binary-encounter-Bethe (BEB) theory on G0W0 levels//ωB97X-D3(BJ) run on gaseous Sb(vinyl)Cl2, name: dichloro(vinyl)antimony (remark: not checked against measurements) finished: electron energy E_max at peak ionization cross section = 66 eV
binary-encounter-Bethe (BEB) theory on G0W0 levels//ωB97X-D3(BJ) run on gaseous SbCl, name: antimony monochloride (remark: not checked against measurements) finished: electron energy E_max at peak ionization cross section = 56 eV
binary-encounter-Bethe (BEB) theory on G0W0 levels//ωB97X-D3(BJ) run on gaseous SnF(hmds), name: (bis(trimethylsilyl)amido)fluorotin (remark: not checked against measurements) finished: electron energy E_max at peak ionization cross section = 70 eV
binary-encounter-Bethe (BEB) theory on G0W0 levels//ωB97X-D3(BJ) run on gaseous GeCl2(C2H4), name: dichloro(ethylene)germanium (remark: not checked against measurements) finished: electron energy E_max at peak ionization cross section = 66 eV
binary-encounter-Bethe (BEB) theory on G0W0 levels//ωB97X-D3(BJ) run on gaseous P(iPr)Cl2, name: dichloro(isopropyl)phosphine (remark: not checked against measurements) finished: electron energy E_max at peak ionization cross section = 69 eV
binary-encounter-Bethe (BEB) theory on G0W0 levels//ωB97X-D3(BJ) run on gaseous GeF(NH2), name: amidofluorogermanium (remark: not checked against measurements) finished: electron energy E_max at peak ionization cross section = 80 eV
binary-encounter-Bethe (BEB) theory on G0W0 levels//ωB97X-D3(BJ) run on gaseous GeH2Br2, name: dibromogermane (remark: not checked against measurements) finished: electron energy E_max at peak ionization cross section = 60 eV
binary-encounter-Bethe (BEB) theory on G0W0 levels//ωB97X-D3(BJ) run on gaseous Si(OMe)3(Me-amd), name: (N,N'-dimethylacetamidinato)trimethoxysilane (remark: not checked against measurements) finished: electron energy E_max at peak ionization cross section = 78 eV
binary-encounter-Bethe (BEB) theory on G0W0 levels//ωB97X-D3(BJ) run on gaseous SiH2(NsBu2), name: (di-sec-butylamido)dihydridosilicon (remark: not checked against measurements) finished: electron energy E_max at peak ionization cross section = 70 eV
binary-encounter-Bethe (BEB) theory on G0W0 levels//ωB97X-D3(BJ) run on gaseous SiMe(vinyl), name: methyl(vinyl)silicon (remark: not checked against measurements) finished: electron energy E_max at peak ionization cross section = 64 eV
binary-encounter-Bethe (BEB) theory on G0W0 levels//ωB97X-D3(BJ) run on gaseous H2NCH2CH2NH2, name: ethylenediamine (remark: not checked against measurements) finished: electron energy E_max at peak ionization cross section = 76 eV
binary-encounter-Bethe (BEB) theory on G0W0 levels//ωB97X-D3(BJ) run on gaseous Se(iPr)Cl, name: chloro(isopropyl)selenium (remark: not checked against measurements) finished: electron energy E_max at peak ionization cross section = 67 eV
binary-encounter-Bethe (BEB) theory on G0W0 levels//ωB97X-D3(BJ) run on gaseous GaMe(OiPr), name: isopropoxo(methyl)gallium (remark: not checked against measurements) finished: electron energy E_max at peak ionization cross section = 76 eV
binary-encounter-Bethe (BEB) theory on G0W0 levels//ωB97X-D3(BJ) run on gaseous SiH2BrI, name: bromoiodosilane (remark: not checked against measurements) finished: electron energy E_max at peak ionization cross section = 57 eV
binary-encounter-Bethe (BEB) theory on G0W0 levels//ωB97X-D3(BJ) run on gaseous AlCl(NMe3), name: chloro(trimethylamine)aluminium (remark: not checked against measurements) finished: electron energy E_max at peak ionization cross section = 66 eV
binary-encounter-Bethe (BEB) theory on G0W0 levels//ωB97X-D3(BJ) run on gaseous ZnEt(NHtBu), name: (tert-butylamido)(ethyl)zinc (remark: not checked against measurements) finished: electron energy E_max at peak ionization cross section = 78 eV